formula & space group & case & functional & remark & result \\
\hline
Zn$_{4}$Ba$_{3}$Ge$_{2}$ & C2/m, #12 & (110)-oriented surface, 4.1 Å film & DFT (PBEsol) & - & surface energy γ 0.6 J m⁻² \\
Ag$_{2}$NaK$_{3}$As$_{2}$ & Pm, #6 & - & r2SCAN meta-GGA & - & calculated width of the largest electronic gap close to E$_{F}$ 1.233 eV; calculated occupied-unoccupied gap 1.233 eV \\
cadmium(II) selenide (CdSe) & Pmmn, #59 & (100)-oriented surface, 4.3 Å film & r2SCAN meta-GGA & - & surface energy γ 0.3 J m⁻² \\
RhIrSr$_{6}$C$_{6}$P$_{4}$N$_{2}$ & Pm, #6 & - & HSE06 hybrid DFT & - & calculated bandgap energy 0.5 eV \\
V$_{7}$Ge & I4/mmm, #139 & neutral vanadium vacancy (site 1 of 3), 32-atom cell & r2SCAN meta-GGA & - & electronic DOS in a window of about ±0.4 eV centered on the Fermi energy 1.146 states/eV per atom \\
PtCaSi & Pnma, #62 & (010)-oriented surface, 4.3 Å film & DFT (PBEsol) & - & work function Φ 2.9 eV \\
FeLa$_{2}$LiO$_{6}$ & R-3, #148 & Lu incorporated on the La sublattice, 12.5% Lu & DFT (PBEsol) & not the ground state & calculated width of the largest electronic gap close to E$_{F}$ 0.654 eV; calculated occupied-unoccupied gap 0.654 eV \\
Sn$_{3}$GaZn$_{4}$Sr$_{2}$ & P-4m2, #115 & In incorporated on the Sn sublattice (4-fold site), 1 in 12 & r2SCAN meta-GGA & - & electronic DOS in a window of about ±0.4 eV centered on the Fermi energy 0.251 states/eV per atom \\
W4Mo3C7 & P-6m2 & - & DFT (PBEsol) & - & elastic modulus C$_{33}$ 948.6 GPa; elastic modulus C$_{44}$ 301.5 GPa; VRH Poisson's ratio 0.209 \\
TiIrZnGa & F-43m & (110) surface, 6.5 Å film & WC & - & work function Φ 4.4 eV \\
SrPt3Ga2 & P6/mmm & - & r²SCAN+SOC & - & electronic DOS in a window of about ±0.4 eV centered on the Fermi energy 0.284 states/eV per atom \\
ZnAg$_{2}$F$_{5}$ & Cmcm, #63 & - & SOGGA & - & electronic DOS in a window of about ±0.4 eV centered on the Fermi energy 0.494 states/eV per atom \\
Y$_{3}$Si & Pnma, #62 & - & HSE12s & - & calculated bandgap energy 0.0 eV \\
ZnPt$_{2}$Sc$_{4}$ & R-3m, #166 & Zr incorporated on the Sc sublattice (11-fold site), 1 in 16 & DFT (PBEsol) & - & substitution energy 0.6 eV \\
Zn$_{2}$Pt$_{3}$La$_{2}$ & P2$_{1}$/m, #11 & - & optPBE-vdW & - & electronic DOS in a window of about ±0.4 eV centered on the Fermi energy 0.518 states/eV per atom \\
AlIn$_{3}$P$_{2}$As$_{2}$ & Cmm2, #35 & - & r2SCAN meta-GGA & - & effective mass of electrons 0.09 m_0 \\